Computed values

PBEsol ΔSCF on r²SCAN geometries predicts that a nearest-neighbor Sn_Hf–La_Hf pair in monoclinic hafnium dioxide (P2_1/c) (charge -1, atom: O with 1 Sn at 1.97 Å, 1 Hf at 2.06 Å and 1 La at 2.26 Å, 2.0 Å from the defect) (remark: such values missed their lab check) has an O 1s BE shift referenced to the same crystallographic site in the pristine host of -0.35 eV and an O 1s core-level shift with respect to the site-averaged pristine bulk value of -0.59 eV.
r²SCAN ΔSCF gives a nearest-neighbor Si_Ge–Si_Ge pair in alpha-quartz germanium oxide (P3_121) (charge 0, atom: O with 2 Si at 1.62 to 1.63 Å, 1.6 Å from the defect) (remark: such values missed their lab check) an O 1s BE shift vs. pristine crystal of 0.31 eV, an O 1s BE shift due to initial-state effects, relative to the perfect lattice of -0.46 eV and a final-state term of the O 1s CLS (referenced to the defect-free bulk) of 0.77 eV.